First-principles data

Calculations on GdWB2 (C2/m) with r²SCAN yield a formation energy of -0.3 eV per atom.